At the PBEsol level, substitutional O on the S site (O_S) (site 1 of 3) in orthorhombic HgBa2S3 in Pnma (1 out of 24) shows a theoretical widest gap in the density of states around EF of 1.238 eV and a theoretical gap between the highest occupied and lowest unoccupied levels of 1.238 eV.
According to PBEsol, a neutral vacancy on the Si sublattice (V_Si) in monoclinic Sr3Li4Si2N6 in C2/m (45-atom supercell) (remark: doubtful: the moment doesn't fit the electron count, so bands are partly filled on this k-mesh) has a theoretical widest gap in the density of states around EF of 1.650 eV and a theoretical gap between the highest occupied and lowest unoccupied levels of 0.000 eV.
According to rev-vdW-DF2, substitutional P on the Se site (P_Se) (site 3 of 3) in trigonal Sn2ZrSe6 in P-3m1 (1 out of 24) (remark: doubtful: the moment doesn't fit the electron count, so bands are partly filled on this k-mesh) has a theoretical widest gap in the density of states around EF of 0.270 eV and a theoretical gap between the highest occupied and lowest unoccupied levels of 0.000 eV.
According to HSE06, substitutional Ta on the W site (Ta_W) in triclinic copper tungstate (1 out of 4) (remark: not the ground state; doubtful) has a theoretical widest gap in the density of states around EF of 1.282 eV. In the lab, undoped CuWO4 (P-1) shows a band gap of 2.25 eV.
According to HSE06, Al substituting for Zn (site 1 of 2) in Zn2SnGeN4 in I-4 (1 in 8) has a theoretical widest gap in the density of states around EF of 1.833 eV and a theoretical gap between the highest occupied and lowest unoccupied levels of 0.000 eV.
According to optB86b-vdW, rhombohedral HgCa2I4 in R-3m has a theoretical widest gap in the density of states around EF of 3.155 eV and a theoretical gap between the highest occupied and lowest unoccupied levels of 3.155 eV.
According to PBEsol, substitutional Dy on the Lu site (Dy_Lu) in scheelite lutetium orthovanadate (1 out of 4) has a theoretical widest gap in the density of states around EF of 1.470 eV. In experiments on undoped LuVO4 (I41/amd), the band gap is 3.8 eV (single crystal).
According to rMS-RPBEl, monoclinic Sb2AsS2 in C2/m has a theoretical widest gap in the density of states around EF of 0.252 eV and a theoretical gap between the highest occupied and lowest unoccupied levels of 0.252 eV.